Simulation summary

Calculations on CoNiSi2 (space group Pmn21) (+1% biaxial strain in the (100) plane) with GFN1-xTB (tight binding) yield a cell volume per atom of 12.9 Å³/atom.
With PBEsol, we obtain for NaPb (space group R-3m) a N(E) within ~0.2 eV of EF of 0.589 states/eV per atom and a Fermi-surface average of vF of 7.797 10⁵ m/s.
Calculations on SiGe5N8 (space group Pm) (+2.25% shear strain between [010] and [001]) with PET-MAD-S 1.6+D3(BJ) (machine-learned potential) yield an energy relative to the unstrained structure of 1.435 meV/atom and a σ_shear of 1.730 GPa.
Calculations on Ga2O3 (space group R3m, no. 160) (with the lattice vectors of Al2O3) with optB88-vdW yield a calculated energy gap of 3.03 eV. Measurements on unstrained Ga2O3 (C2/m) find a band gap of 4.9 eV (bulk).